crystal & symmetry & case & functional & remark & result \\
\hline
wurtzite indium nitride & P6$_3$mc & -2.4% uniaxial strain along [11-20] & PBEsol & - & energy relative to the unstrained cell 4.461 meV/atom; uniaxial stress, positive in tension -3.741 GPa \\
RbIn2TlSe4 & P-6m2 & +2% biaxial strain in the (10-10) plane, other dimensions held & PBEsol & - & energy relative to the unstrained cell 6.173 meV/atom; mean in-plane stress, positive in tension 1.732 GPa \\
Sn$_5$S$_2$Te$_3$ & Cm & -2% biaxial strain in the (001) plane & PBEsol & - & energy relative to the unstrained cell 5.246 meV/atom; mean in-plane stress, positive in tension -1.532 GPa \\
Hg$_2$Zn$_3$S$_2$Te$_3$ & R3m & +1% biaxial strain in the (10-10) plane & r2SCAN+rVV10 & - & energy relative to the unstrained cell 1.347 meV/atom; mean in-plane stress, positive in tension 0.826 GPa \\
Al$_2$CO (aluminum monoxycarbide) & R$\bar{3}$m & +2% biaxial strain in the (11-20) plane & PBEsol & - & energy relative to the unstrained cell 10.02 meV/atom; mean in-plane stress, positive in tension 7.760 GPa \\
wurtzite indium phosphide & - & -1.6% uniaxial strain along [11-20] & GFN1-xTB (tight binding) & - & energy relative to the unstrained cell 1.610 meV/atom; uniaxial stress, positive in tension -1.203 GPa \\
SiC (silicon carbide) & Imm2 & +2.25% biaxial strain in the (010) plane & Tersoff (force field) & doubtful: it relaxed to a cell whose proportions differ from the given one's by over 8% & energy relative to the unstrained cell 16.38 meV/atom; mean in-plane stress, positive in tension 10.95 GPa \\
CsTiO$_6$I & P312 & -3% biaxial strain in the (0001) plane & MACE-MPA-0+D3(BJ) (machine-learned potential) & - & energy relative to the unstrained cell 19.21 meV/atom; mean in-plane stress, positive in tension -6.037 GPa \\
Ba$_3$MoO$_6$ & C2/m & +2% biaxial strain in the (010) plane & r²SCAN & - & energy relative to the unstrained cell 6.400 meV/atom; mean in-plane stress, positive in tension 2.927 GPa \\
CdGeAsSb & Cc & +2% biaxial strain in the (100) plane & PBE0-1/3 & - & energy relative to the unstrained cell 8.486 meV/atom; mean in-plane stress, positive in tension 2.344 GPa \\
chalcopyrite copper gallium telluride & I$\bar{4}$2d & +1.5% uniaxial strain along [110] & r²SCAN & - & energy relative to the unstrained cell 1.407 meV/atom; uniaxial stress, positive in tension 1.095 GPa \\
rhombohedral KNbO3 & R3m & +4.5% shear strain between [11-20] and [1-100] & r²SCAN & - & energy relative to the unstrained cell 6.048 meV/atom; shear stress 3.295 GPa \\